DFT results

formula	system	functional	remark	Si 2p core-level shift (CLS) referenced to the same atom in the defect-free cell [eV]
(110)Si/SiO2 structure	Si atom (bonded to 3 O at 1.60 to 1.65 Å and 1 Si at 2.31 Å; 1.3 Å from the defect's centre; 2.1 Å into the amorphous SiO2 from the interface) at an O vacancy (charge 0; 2.5 Å into the amorphous SiO2 from the interface) in a stack	r²SCAN ΔSCF on HSE06 geometries	atoms' shifts narrowly missed their lab check; one small model of the interface; the frozen core made Si's shifts 12% too large in test molecules	-0.82